Calculated properties

clean (0001) surface of ruthenium, reaction MoO2Cl2 → MoOCl2* + O* at a full inhibitor layer of bis(dimethylamino)dimethylsilane (bound by SiMe2(NMe2)2 → SiC6H17N2* + ½ H2; 1.9 per nm²), 10 Pa gas pressure, 1.57 nm² cell by transition-state theory on rev-vdW-DF2//r2SCAN+rVV10 (remark: not checked against measurements; from a constrained structure, not a true saddle; the adsorbed precursor is ionized, so this holds only at about one per cell; the inhibitors move aside, over an unknown barrier; the rate leaves out the wait in a deeper state, so may be far too fast; the top may be a constrained point on the way into the layer; with estimated vibrations) => log10(k/s⁻¹) from the adsorbed state at 400 °C 10.4
clean TiN(100), reaction MoCl5 → MoCl5* (between the inhibitors) at a full inhibitor layer of 1-hexyne (bound by BuCCH → C6H9* + ½ H2; 5.6 per nm²), 10 Pa gas pressure, 1.78 nm² cell by transition-state theory on rev-vdW-DF2//r2SCAN+rVV10 (remark: not checked against measurements; from a constrained structure, not a true saddle; the adsorbed precursor is ionized, so this holds only at about one per cell; the inhibitors move aside, over an unknown barrier; the top may be a constrained point on the way into the layer; with estimated vibrations) => log10(k/s⁻¹) from the adsorbed state at 400 °C 2.8
amorphous MoO3 with 4.1 OH/nm² (model of the native oxide on Mo), reaction Mo(NMe2)4 → Mo(NMe2)3* + NMe2* (with one of the surface's O pulled off it and onto the Mo; Mo(NMe2)4 = tetrakis(dimethylamido)molybdenum), 10 Pa gas pressure, 1.46 nm² cell by transition-state theory on optB88-vdW//r2SCAN+rVV10 (remark: r2SCAN+rVV10 missed its lab check on sticking probabilities; from a constrained structure, not a true saddle; its electronic state is in doubt; one patch of a glass that a learned potential made; with estimated vibrations) => log10(k/s⁻¹) from the adsorbed state at 250 °C -6.4
methylated amorphous SiO2 with 2.8 Si-CH3/nm² and 1.4 OH/nm² (model of SiOCH), reaction BuNH2 → C4H10N* + H* (by N-H scission, opening one of the surface's Si-O bonds; BuNH2 = butylamine), 10 Pa gas pressure, 1.45 nm² cell by transition-state theory on ωB97M-V//r2SCAN+rVV10 (remark: r2SCAN+rVV10 missed its lab check on sticking probabilities; a lower path may exist; one patch of a glass that a learned potential made; the slab may have a lower form; with estimated vibrations) => log10(k/s⁻¹) from the adsorbed state at 250 °C -3.2
bare Mo(110), reaction SiMe3(NHSiMe3) → hmds* + H* (by N-H scission; SiMe3(NHSiMe3) = hexamethyldisilazane), 1.12 nm² cell, gas at 10 Pa by transition-state theory on optB88-vdW//r2SCAN+rVV10 (remark: r2SCAN+rVV10 missed its lab check on sticking probabilities; with estimated vibrations) => log10(k/s⁻¹) from the adsorbed state at 250 °C 6.7
amorphous TiO2 surface with an OH density of 4.1 nm⁻², reaction [C6H5N]H* + Hf(NMe2)4 → [C6H5N]Hf(NMe2)3* + HNMe2 (Hf(NMe2)4 = tetrakis(dimethylamido)hafnium) at a full inhibitor layer of aniline (bound by aniline + OH* → C6H6N* + H2O; 2.7 per nm²), less one molecule per cell,, 10 Pa gas pressure, 1.46 nm² cell by transition-state theory on HSE06-D3(BJ)//r2SCAN+rVV10 (remark: not checked against measurements; one patch of a glass that a learned potential made; with estimated vibrations) => log10(k/s⁻¹) from the adsorbed state at 250 °C -2.4
a-Si3N4 surface bearing 4.3 NH2 groups and 4.3 NH groups per nm², reaction Mo(CO)6 → Mo(CO)5* + CO at a full inhibitor layer of 1,2,4-triazole (bound by triazole + NH2* → C2H2N3* + NH3; 3.4 per nm²), less one molecule per cell,, 10 Pa gas pressure, 1.16 nm² cell by transition-state theory on HSE06-D3(BJ)//r2SCAN+rVV10 (remark: not checked against measurements; its edge-sharing tetrahedra may be unusually reactive; one patch of a glass that a learned potential made; the slab has a lower form; with estimated vibrations) => log10(k/s⁻¹) from the adsorbed state at 250 °C -3.2
amorphous Al2O3 with 7.2 OH per nm², reaction O-H* + Si(nBu)(OH)3 → O-Si(nBu)(OH)2* + H2O (Si(nBu)(OH)3 = butyltrihydroxysilane), 1.11 nm² cell, gas at 10 Pa by transition-state theory on HSE06-D3(BJ)//r2SCAN+rVV10 (remark: r2SCAN+rVV10 missed its lab check on sticking probabilities; a lower path may exist; one patch of a glass that a learned potential made; the saddle covers only part of the step; the slab has a lower form; with estimated vibrations) => log10(k/s⁻¹) from the adsorbed state at 250 °C 1.1
amorphous HfO2 surface with an OH density of 6.7 nm⁻², reaction O-H* + Ru(tmm)(CO)3 → O-Ru(CO)3(tmm·H)* (Ru(tmm)(CO)3 = tricarbonyl(trimethylenemethane)ruthenium) at a full inhibitor layer of acetic acid (bound by AcOH + OH* → C2H3O2* + H2O; 6.7 per nm²), less one molecule per cell,, 10 Pa gas pressure, 1.19 nm² cell by transition-state theory on ωB97M-V//r2SCAN+rVV10 (remark: not checked against measurements; a surface atom is drawn up, over an unknown barrier; an unconfirmed saddle; one patch of a glass that a learned potential made; with estimated vibrations) => log10(k/s⁻¹) from the adsorbed state at 250 °C -3.4
clean (110) surface of tungsten, reaction [C2H5O]* + Ru(EtCp)2 → EtCp* + [C2H5O]Ru(EtCp) (Ru(EtCp)2 = bis(ethylcyclopentadienyl)ruthenium) at a full inhibitor layer of ethanol (bound by EtOH → C2H5O* + ½ H2; 6.7 per nm²), less one molecule per cell,, 10 Pa gas pressure, 1.48 nm² cell by transition-state theory on optB88-vdW//r2SCAN+rVV10 (remark: not checked against measurements; an inhibitor lifts off the surface, over an unknown barrier; from a constrained structure, not a true saddle; includes a rearrangement of the surface; the reference layer relaxed to a lower form; the top may be a constrained point on the way into the layer; with estimated vibrations) => log10(k/s⁻¹) from the adsorbed state at 250 °C -15.2
clean (111) surface of copper, reaction Hf(NMe2)4 → C8H23HfN4* + H* (by C-H scission; Hf(NMe2)4 = tetrakis(dimethylamido)hafnium) at a full inhibitor layer of butylphosphonic acid (bound by BuPO3H2 → PC4H10O3* + ½ H2; 5.4 per nm²), less one molecule per cell,, 10 Pa gas pressure, 1.48 nm² cell by transition-state theory on optB88-vdW//r2SCAN+rVV10 (remark: not checked against measurements; a surface atom is drawn up, over an unknown barrier; from a constrained structure, not a true saddle; the inhibitors move aside, over an unknown barrier; the reference layer relaxed to a lower form; with estimated vibrations) => log10(k/s⁻¹) from the adsorbed state at 250 °C -17.2
amorphous Ta2O5 surface with an OH density of 4.7 nm⁻², reaction O-H* + HfCl4 → O-HfCl3* + HCl at a full inhibitor layer of butylphosphonic acid (bound by BuPO3H2 + OH* → PC4H10O3* + H2O; 4.7 per nm²), less one molecule per cell,, 10 Pa gas pressure, 1.27 nm² cell by transition-state theory on HSE06-D3(BJ)//r2SCAN+rVV10 (remark: not checked against measurements; an unconfirmed saddle; one patch of a glass that a learned potential made; the reference layer relaxed to a lower form; the slab has a lower form; with estimated vibrations) => log10(k/s⁻¹) from the adsorbed state at 250 °C -7.5
amorphous WO3 with 4.1 OH per nm² (a model of tungsten's native oxide), reaction O-H* + MoCl5 → O-MoCl4* + HCl at a full inhibitor layer of butylphosphonic acid (bound by BuPO3H2 + OH* → PC4H10O3* + H2O; 1.4 per nm²), less one molecule per cell,, 1.46 nm² cell, gas at 10 Pa by transition-state theory on optB88-vdW//r2SCAN+rVV10 (remark: not checked against measurements; one patch of a glass that a learned potential made; with estimated vibrations) => log10(k/s⁻¹) from the adsorbed state at 400 °C 9.2